Calculated properties

Formula  Symmetry  Theory  Lattice thermal conductivity along a at 300 K by the Boltzmann equation in r2SCAN [W/(m K)]  Lattice thermal conductivity along b at 300 K by the Boltzmann equation in r2SCAN [W/(m K)]  Lattice thermal conductivity along c at 300 K by the Boltzmann equation in r2SCAN [W/(m K)]  Free path beyond which half of the heat is carried at 300 K by the Boltzmann equation in r2SCAN [nm]  Mean lattice thermal conductivity with one isotope of each element at 300 K by the Boltzmann equation in r2SCAN [W/(m K)]  Share of the heat-carrying phonons' scattering that is by four-phonon collisions at 300 K by the Boltzmann equation in r2SCAN [%]
monoclinic As2Se2S  #12  r2SCAN+rVV10  0.62  2.76  0.80  8.1  1.39  17.8